K$_{2}$BrCl in Cmmm / DFT (r2SCAN) / calculated electronic band gap 4.88 eV
SiGeO$_{4}$ in P1, at 4 GPa / MACE-MPA-0 (machine-learned potential) / mean atomic volume 12.5 A^3/atom